Calculated properties

CO₂ in P4₂/mnm, started as P41212 / LDA (remark: doubtful: it includes the strain energy of another functional's geometry) / heat of formation: -1.4 eV per atom
HfFe4Cu in F-43m / PBEsol / net spin moment: 1.0 Bohr magnetons per atom
Ru₄Co₂PdNi in Amm2 / PET-OMat-S (machine-learned potential) / heat of formation: 0.2 eV per atom
Heusler TiFe₂Ga, +1.5% biaxial strain in the (001) plane, other dimensions held / MACE-MPA-0 (machine-learned potential) / energy relative to the unstrained structure: 6.633 meV/atom / average in-plane stress (tensile positive): 5.416 GPa